crystal & case & theory & remark & result \\
\hline
Si–O bond cleavage in Si(OH)$_2$F-OH by F⁻ in aqueous solution & 3 additional explicit water molecules, 1 M etchant, associative mechanism & ωB97M-V/SMD//B3LYP-D4 & this method missed its lab check & Δ‡G at 25 °C (greatest increase from the reactants or any preceding local minimum) 75.4 kJ mol⁻¹; decadic logarithm of the Eyring–Polanyi rate per bond in s⁻¹ at 25 °C with etchant at 1 mol dm⁻³ -0.4; dilute-limit log k at 25 °C (k = second-order Eyring rate constant per bond in M⁻¹ s⁻¹) -0.2 \\
Si–Si bond cleavage in the silicon cluster model SiH$_3$-SiH$_3$ by HF$_2$⁻ in aqueous solution & 3 extra explicit H2O, [etchant] = 1 M, associative alternative to the lowest pathway found & DLPNO-CCSD(T)/CBS//B3LYP-D4 plus ωB97M-V/SMD solvation & this method missed its lab check & Δ‡G at 25 °C (greatest increase from the reactants or any preceding local minimum) 111.8 kJ mol⁻¹ \\
the aqueous cleavage of the Si-Si bond of Si(SiH3)2(OH)-SiH3 (a cluster model of silicon) by acid hydrolysis with H3O⁺ & 3 further explicit waters, etchant at 1 mol/L, direct path with no adduct & ωB97M-V/C-PCM//B3LYP-D4 & this method missed its lab check; probably too high, as the hydronium must stay beside the bond & Δ‡G at 25 °C (greatest increase from the reactants or any preceding local minimum) 185.2 kJ mol⁻¹; decadic logarithm of the Eyring–Polanyi rate per bond in s⁻¹ at 25 °C with etchant at 1 mol dm⁻³ -19.7 \\
the aqueous cleavage of the Ge-Si bond of Ge(SiH3)(OH)2-SiH3 (a cluster model of SiGe) by F⁻ & 3 further explicit waters, etchant at 1 mol/L, associative path & ωB97M-V/SMD//B3LYP-D4 & this method missed its lab check; ωB97M-V's barriers for Ge and SiGe are far above those from measured etch rates & Δ‡G at 25 °C (greatest increase from the reactants or any preceding local minimum) 124.6 kJ mol⁻¹; decadic logarithm of the Eyring–Polanyi rate per bond in s⁻¹ at 25 °C with etchant at 1 mol dm⁻³ -9.0; dilute-limit log k at 25 °C (k = second-order Eyring rate constant per bond in M⁻¹ s⁻¹) -9.0 \\
the aqueous cleavage of the Si-N bond of SiH(NH2)2-NHSiH3 (a cluster model of hydrogen-rich nitride or polysilazane) by HF2⁻ & 3 further explicit waters, etchant at 1 mol/L, an alternative to the lowest path found, associative path & r2SCAN-D4/SMD//B3LYP-D4 & this method missed its lab check; ωB97M-V's Si-N barriers are far below those from measured etch rates & Δ‡G at 25 °C (greatest increase from the reactants or any preceding local minimum) 79.8 kJ mol⁻¹ \\
the aqueous cleavage of the P-F bond of [PH(O)2-F]⁻ by acid hydrolysis with H3O⁺ & 3 further explicit waters, etchant at 1 mol/L, associative path & ωB97M-V/SMD//B3LYP-D4 & this method missed its lab check; probably too high, as the hydronium must stay beside the bond & Δ‡G at 25 °C (greatest increase from the reactants or any preceding local minimum) 88.2 kJ mol⁻¹; decadic logarithm of the Eyring–Polanyi rate per bond in s⁻¹ at 25 °C with etchant at 1 mol dm⁻³ -2.7; dilute-limit log k at 25 °C (k = second-order Eyring rate constant per bond in M⁻¹ s⁻¹) -2.7 \\
Si–Cl cleavage step in the wet etching of SiO$_2$ containing residual Cl by aqueous HF$_2$⁻ (cluster model Si(OSiH$_3$)(OH)$_2$-Cl) & 3 additional explicit water molecules, 1 M etchant, associative mechanism & ωB97M-V/C-PCM//B3LYP-D4 & this method missed its lab check & Δ‡G at 25 °C (greatest increase from the reactants or any preceding local minimum) 25.1 kJ mol⁻¹; decadic logarithm of the Eyring–Polanyi rate per bond in s⁻¹ at 25 °C with etchant at 1 mol dm⁻³ 8.4 \\
the aqueous cleavage of the Si-O bond of Si(OSiH3)2(NH2)-OSiH3 (a cluster model of silicon oxynitride) by HF & 3 further explicit waters, etchant at 1 mol/L, associative path & ωB97M-V/SMD//B3LYP-D4 & this method missed its lab check; probably overstates the barrier, as another protonated group would leave first & Δ‡G at 25 °C (greatest increase from the reactants or any preceding local minimum) 46.3 kJ mol⁻¹; decadic logarithm of the Eyring–Polanyi rate per bond in s⁻¹ at 25 °C with etchant at 1 mol dm⁻³ 4.7 \\
aqueous cleavage of the Si-H bond of Si(BH3⁻)(SiH3)(OH)-H (a cluster model of silicon with boron) by HF & 3 additional explicit water molecules, 1 M etchant, associative mechanism & ωB97M-V/C-PCM//B3LYP-D4 & this method missed its lab check & Δ‡G at 25 °C (greatest increase from the reactants or any preceding local minimum) 122.7 kJ mol⁻¹; decadic logarithm of the Eyring–Polanyi rate per bond in s⁻¹ at 25 °C with etchant at 1 mol dm⁻³ -8.7 \\
the aqueous cleavage of the Si-Si bond of SiH2(OH)-SiH2SiH3 (a cluster model of silicon) by water & 3 further explicit waters, in pure water, an alternative to the lowest path found, associative path & ωB97M-V/C-PCM//B3LYP-D4 & this method missed its lab check & Δ‡G at 25 °C (greatest increase from the reactants or any preceding local minimum) 108.2 kJ mol⁻¹ \\
aqueous cleavage of the Si-Ge bond of Si(OSiH3)2(GeH3)-GeH3 (a cluster model of SiGe under its native oxide) by HF & 3 additional explicit water molecules, 1 M etchant, associative mechanism & r2SCAN-D4/SMD//B3LYP-D4 & this method missed its lab check; ωB97M-V's barriers for Ge and SiGe are far above those from measured etch rates & Δ‡G at 25 °C (greatest increase from the reactants or any preceding local minimum) 59.7 kJ mol⁻¹; decadic logarithm of the Eyring–Polanyi rate per bond in s⁻¹ at 25 °C with etchant at 1 mol dm⁻³ 2.3 \\
the aqueous cleavage of the Ge-Si bond of GeF3-SiH3 (a cluster model of SiGe) by HF & 3 further explicit waters, etchant at 1 mol/L, an alternative to the lowest path found, associative path & ωB97M-V/C-PCM//B3LYP-D4 & this method missed its lab check; ωB97M-V's barriers for Ge and SiGe are far above those from measured etch rates & Δ‡G at 25 °C (greatest increase from the reactants or any preceding local minimum) 193.9 kJ mol⁻¹ \\
Si–O bond-breaking reaction of the H$_2$PO$_4$⁻ anion with the silylated oxide or low-κ film model cluster Si(CH$_3$)$_3$-OSi(OH)$_3$ in water & with 3 extra water molecules treated explicitly, 1 mol L⁻¹ etchant, direct pathway involving no adduct & PBE0-D3(BJ)/SMD//B3LYP-D4 & this method missed its lab check & Δ‡G at 25 °C (greatest increase from the reactants or any preceding local minimum) 120.1 kJ mol⁻¹; decadic logarithm of the Eyring–Polanyi rate per bond in s⁻¹ at 25 °C with etchant at 1 mol dm⁻³ -8.2 \\
aqueous-phase attack of the H$_2$F$_3$⁻ ion that cleaves the Si–N bond of Si(NH$_2$)$_2$(OH)-NHSiH$_3$ (a cluster representing silicon nitride) & 3 extra explicit H2O, [etchant] = 1 M, associative alternative to the lowest pathway found & ωB97M-V/C-PCM//B3LYP-D4 & this method missed its lab check; ωB97M-V's Si-N barriers are far below those from measured etch rates & Δ‡G at 25 °C (greatest increase from the reactants or any preceding local minimum) 57.2 kJ mol⁻¹ \\
the aqueous cleavage of the Ga-N bond of GaCl2(H2O)-NH2 (a cluster model of GaN) by water & 3 further explicit waters, in pure water, hydrolysis & r2SCAN-D4/SMD//B3LYP-D4 & this method missed its lab check; the metal has fewer neighbors than in many solids, so may react far more easily than its film; the metal may hold too few waters; ωB97M-V's barriers on metals are below measured ones & Δ‡G at 25 °C (greatest increase from the reactants or any preceding local minimum) 45.2 kJ mol⁻¹; common logarithm of the transition-state theory (TST) rate per bond per second in pure water at 25 °C 4.9 \\
splitting of the silicon–nitrogen bond of Si(NH$_2$)$_2$-NH in the Si(NH$_2$)$_2$NH(SiH$_2$NH)$_3$ ring, a molecular model of silicon nitride, on reaction with HF in water & 3 extra explicit H2O, [etchant] = 1 M, associative alternative to the lowest pathway found & r2SCAN-D4/SMD//B3LYP-D4 & this method missed its lab check; ωB97M-V's Si-N barriers are far below those from measured etch rates & Δ‡G at 25 °C (greatest increase from the reactants or any preceding local minimum) 57.9 kJ mol⁻¹ \\